FeSi2 (P4/mmm), (111) surface / r2SCAN / surface energy: 1.94 J/m²
tetragonal Li2Ge3B12 (P42/mmc, #131) / HSE06 / calculated least direct gap: 1.39 eV
orthorhombic CdGaAsS (I212121, #24) / r²SCAN+rVV10 / bulk modulus: 65 GPa
tetragonal Tl2SnTe5 (I4/mcm, #140) / r²SCAN+rVV10 / density: 7.25 g/cm³ / energy above competing phases: -1 meV/atom / cohesive energy: 2.82 eV/atom; vs measured: density 7.54 g/cm³ (tetragonal, directly measured density)